We ran r²SCAN on an O atom (bonded to 2 In and 1 Zn; 3.62 Å from the defect) at an O vacancy (charge 0; the missing O was bonded to 3 In and 1 Ga; nearest metals Ga at 1.8 Å, In at 2.0 Å, In at 2.3 Å, In at 2.6 Å and Ga at 3.6 Å) in InGaZnO4 in the amorphous state (remark: not checked against measurements; a learned potential made the glass; it may ionize in a larger cell; with the core hole its sign may differ) and found that its initial-state O 1s core-level shift (CLS) from the mean O binding energy in the defect-free film is -0.39 eV and its O 1s BE shift (initial state only, same atom, defective minus pristine) is 0.02 eV.